First-principles data

Formula & Space group & Theory & Valence-band spin splitting Δ$_{v}$ [meV] & Spin-splitting coefficient α$_{VB}$ [eV Å] & Conduction band spin-splitting energy [meV] & Spin-splitting parameter α of the conduction band [eV Å] \\
\hline
Ca$_{5}$As$_{4}$P$_{4}$ & No. 12 & r2SCAN with spin–orbit coupling & 0.00 & 0.00 & 0.00 & 0.00 \\